Calculations on a Ga atom (bonded to 4 O at 1.84 to 1.87 Å) in amorphous oxide of In and Ga in the atomic ratio 1:5 (sample 1, generated by quenching, no defect introduced) with r2SCAN meta-GGA (remark: such values missed their lab check; a learned potential made the glass) yield a quadrupole coupling C_Q of ⁷¹Ga of -18.5 MHz and a field-gradient asymmetry η of 0.07.
With LAK on r2SCAN geometries, we obtain for a Ga atom (bonded to 4 O; 3.73 Å from the defect) at an O vacancy holding one H (charge +1; as H on metal; the missing O was bonded to 2 In, 1 Ga and 1 Zn; nearest metals Ga at 1.7 Å, In at 2.4 Å, Zn at 2.6 Å, In at 2.8 Å and Zn at 3.2 Å) in amorphous InGaZnO4 (a-InGaZnO4) (remark: such values missed their lab check; a learned potential made the glass) a quadrupole coupling C_Q of ⁷¹Ga of 23.7 MHz.
With LAK on r2SCAN geometries, we obtain for a Ga atom (bonded to 6 O; 3.98 Å from the defect) at an O vacancy (charge +2; the missing O was bonded to 3 Ga; nearest metals Ga at 2.4 Å, Ga at 2.5 Å, Ga at 2.6 Å, Ga at 3.5 Å and Ga at 3.5 Å) in amorphous Ga2O3 (a-Ga2O3) (remark: such values missed their lab check; a learned potential made the glass; includes a lasting rearrangement of the glass) a quadrupole coupling C_Q of ⁷¹Ga of -20.3 MHz.
With HSE06 on r2SCAN geometries, we obtain for a Ga atom (neighbours O at 1.83, 1.84, 1.93, 1.96 and 2.20 Å; nearest metal Ga at 3.01 Å; 2.26 Å from the defect) at interstitial H (charge +1; as a hydroxyl; nearest metals Ga at 2.3 Å, Zn at 2.4 Å, Ga at 2.5 Å, Zn at 2.7 Å and Ga at 2.9 Å) in amorphous mixed oxide of indium, gallium and zinc in the atomic proportions 1:2:1 (remark: such values missed their lab check; a learned potential made the glass) a quadrupole coupling C_Q of ⁷¹Ga of -12.2 MHz and a field-gradient asymmetry η of 0.81.
Calculations on a Ga atom (bonded to 5 O at 1.86 to 2.13 Å) (the lower in coupling of 2 such) in amorphous In-Ga-Zn oxide (In:Ga:Zn = 2:2:1) (defect-free, quenched sample 5) with r2SCAN with semicore states (remark: such values missed their lab check; a learned potential made the glass) yield a quadrupole coupling C_Q of ⁷¹Ga of -10.8 MHz.
With HSE06 on r2SCAN geometries, we obtain for a Ga atom (neighbours O at 1.80, 1.83 and 1.86 Å; H at 1.70 Å; nearest metal Ga at 3.18 Å; 1.7 Å from the defect) at an O vacancy holding two H (charge +2; as one H on metal and a hydroxyl; the missing O was bonded to 1 In and 2 Ga; nearest metals Ga at 1.8 Å, Ga at 1.9 Å, In at 2.4 Å, Ga at 3.4 Å and In at 3.8 Å) in amorphous In-Ga oxide (In:Ga = 1:1) (remark: such values missed their lab check; a learned potential made the glass; the sign means little, as η is near 1) a quadrupole coupling C_Q of ⁷¹Ga of 25.6 MHz and a field-gradient asymmetry η of 0.90.
With r2SCAN meta-GGA, we obtain for a Ga atom (bonded to 4 O at 1.82 to 1.85 Å) in amorphous mixed oxide of indium, gallium and zinc in the atomic proportions 1:3:2 (sample 2, generated by quenching, no defect introduced) (remark: such values missed their lab check; a learned potential made the glass) a quadrupole coupling C_Q of ⁷¹Ga of -12.2 MHz and a field-gradient asymmetry η of 0.36.
With r2SCAN meta-GGA, we obtain for a Ga atom (bonded to 4 O; 3.17 Å from the defect) at interstitial H (charge +1; as a hydroxyl; nearest metals Ga at 2.4 Å, Zn at 2.4 Å, Ga at 2.6 Å, Ga at 3.1 Å and Ga at 3.2 Å) in amorphous oxide of Ga and Zn in the atomic ratio 5:1 (remark: such values missed their lab check; a learned potential made the glass) a quadrupole coupling C_Q of ⁷¹Ga of -23.2 MHz and a field-gradient asymmetry η of 0.86.